Within ωB97X-D3(BJ), gaseous YBr2⁻ (singlet, anion of: yttrium dibromide) is found to have a centre-to-ligand Y–Br distance of 2.638 Å and a θ(Br–Y–Br) of 180 degrees.